Calculated properties

When a surface W atom (bonded to 10 W, and to 2 C of the adsorbate; 0.2 Å above the adsorbate-free surface's top heavy atom) beside reacted tricarbonyl(2,3-dimethylbutadiene)ruthenium (split into C8H10O2Ru (on W) and CO (on W)) on bare W(110) (coverage 0.88 per nm²) is calculated with PBEsol ΔSCF on r²SCAN+rVV10 geometries (remark: its lab check passed, but had no case like this; other products may be lower), the W 4f7/2 core-level binding energy (CLBE, Fermi-level reference, aligned to one measured peak) is 31.23 eV and the XPS chemical shift of W 4f7/2 from the substrate component is -0.17 eV.